Computed values

a-SiO2 with a surface OH coverage of 4.1 per nm², reaction O-H* + HfCp2Cl2 → O-Hf(C5H5)Cl2* + CpH (HfCp2Cl2 = dichlorobis(cyclopentadienyl)hafnium) at a full inhibitor layer of bis(dimethylamino)dimethylsilane (bound by SiMe2(NMe2)2 + H* → SiC4H12N* + C2H7N; 2.1 per nm²), surface cell area 1.45 nm²; r2SCAN+rVV10 (remark: one patch of a glass that a learned potential made; the slab has a lower form); Bader partial charge on the reacting O atom in the transition-state structure: -1.50 e; Bader partial charge on the reacting H atom in the transition-state structure: 0.44 e; Bader partial charge on the reacting Hf atom in the transition-state structure: 2.35 e; Bader partial charge on the reacting C atom in the transition-state structure: -0.16 e